Crystal & Case & Theory & Remark & Result \\
\hline
CHF3 adsorbed on Si(110), with one H on each top Si atom & coverage 0.80 per nm², intact & r2SCAN+rVV10 & - & deformation energy of the surface 0.00 eV; deformation energy of the adsorbate 0.00 eV; interaction energy of the deformed adsorbate and surface -0.16 eV; nonlocal dispersion term of the adsorption energy -0.10 eV; zero-point energy change on adsorption 0.01 eV; highest harmonic wavenumber of the adsorbate 3091 cm-1 \\
β-Si$_{3}$N$_{4}$(0001) with 6.0 F and 6.0 NH per nm² and adsorbed RuO$_{4}$ & adsorbed as the whole molecule, 0.67 per square nanometre & r2SCAN+rVV10 & the gap nearly closes, so it's sensitive to the cell and method & deformation energy of the surface 0.01 eV; deformation energy of the adsorbate 0.00 eV; interaction energy of the deformed adsorbate and surface -0.46 eV; nonlocal dispersion term of the adsorption energy -0.25 eV; zero-point energy change on adsorption 0.02 eV; highest harmonic wavenumber of the adsorbate 989 cm-1 \\
1,3-dimethylimidazol-2-ylidene adsorbed on hydroxylated monoclinic ZrO2(-111), with 4.5 bridging OH per nm² & adsorbed as the whole molecule, 0.75 per square nanometre & r2SCAN+rVV10 & a bond of the surface opens & deformation energy of the surface 0.50 eV; deformation energy of the adsorbate 0.14 eV; interaction energy of the deformed adsorbate and surface -2.20 eV; nonlocal dispersion term of the adsorption energy -0.40 eV \\
hexafluorobutadiene adsorbed on bare α-quartz SiO2(0001), closed by siloxane bridges & adsorbed as the whole molecule, 0.70 per square nanometre & r2SCAN+rVV10 & - & deformation energy of the surface 0.00 eV; deformation energy of the adsorbate 0.06 eV; interaction energy of the deformed adsorbate and surface -0.52 eV; nonlocal dispersion term of the adsorption energy -0.34 eV \\
AlMe2Cl adsorbed on Ge(100)-(2×1), with one SH and one H on each dimer, and every SH on the same side of the row & coverage 0.78 per nm², intact & r2SCAN+rVV10 & - & deformation energy of the surface 0.19 eV; deformation energy of the adsorbate 0.31 eV; interaction energy of the deformed adsorbate and surface -1.52 eV; nonlocal dispersion term of the adsorption energy -0.29 eV \\
MeSH adsorbed on bare Ir(111) & adsorbed as the whole molecule, 0.98 per square nanometre & r2SCAN+rVV10 & - & deformation energy of the surface 0.11 eV; deformation energy of the adsorbate 0.01 eV; interaction energy of the deformed adsorbate and surface -1.73 eV; nonlocal dispersion term of the adsorption energy -0.35 eV; zero-point energy change on adsorption 0.06 eV; highest harmonic wavenumber of the adsorbate 3133 cm-1 \\
atomic Cl adsorbed on GaAs(100)-(2×2), ending in As dimers with one H each & coverage 0.78 per nm² & r2SCAN+rVV10 & a bond of the surface opens & deformation energy of the surface 2.75 eV; interaction energy of the deformed adsorbate and surface -4.92 eV; nonlocal dispersion term of the adsorption energy -0.09 eV; zero-point energy change on adsorption 0.03 eV; highest harmonic wavenumber of the adsorbate 214 cm-1 \\
NiCp2 adsorbed on bare Ru(0001) & coverage 0.99 per nm², intact & r2SCAN+rVV10 & partly dissociated, with a bond stretched by over 18% & deformation energy of the surface 0.39 eV; deformation energy of the adsorbate 4.99 eV; interaction energy of the deformed adsorbate and surface -9.21 eV; nonlocal dispersion term of the adsorption energy -1.24 eV \\
Et2O adsorbed on bare Cu(111) & adsorbed as the whole molecule, 1.14 per square nanometre & r2SCAN+rVV10 & - & deformation energy of the surface 0.05 eV; deformation energy of the adsorbate 0.14 eV; interaction energy of the deformed adsorbate and surface -0.91 eV; nonlocal dispersion term of the adsorption energy -0.43 eV \\
(3-dimethylaminopropyl)dimethylindium adsorbed on hydroxylated α-Al2O3(0001), with 15.3 bridging OH per nm² & adsorbed as the whole molecule, 0.73 per square nanometre & r2SCAN+rVV10 & - & deformation energy of the surface 0.06 eV; deformation energy of the adsorbate 0.25 eV; interaction energy of the deformed adsorbate and surface -1.14 eV; nonlocal dispersion term of the adsorption energy -0.49 eV \\
SiH$_{4}$ on the TiN(111) surface with a full monolayer of F substituting for the next N layer & adsorbed as the whole molecule, 1.08 per square nanometre & r2SCAN+rVV10 & an idealized termination & deformation energy of the surface 0.00 eV; deformation energy of the adsorbate 0.00 eV; interaction energy of the deformed adsorbate and surface -0.19 eV; nonlocal dispersion term of the adsorption energy -0.14 eV; zero-point energy change on adsorption 0.03 eV; highest harmonic wavenumber of the adsorbate 2237 cm-1 \\
HfCl$_{4}$ on 4H-SiC(0001) terminated by one OH group per surface Si atom & adsorbed as the whole molecule, 1.02 per square nanometre & r2SCAN+rVV10 & an idealized termination & deformation energy of the surface 0.01 eV; deformation energy of the adsorbate 0.01 eV; interaction energy of the deformed adsorbate and surface -0.46 eV; nonlocal dispersion term of the adsorption energy -0.32 eV; zero-point energy change on adsorption 0.01 eV; highest harmonic wavenumber of the adsorbate 398 cm-1 \\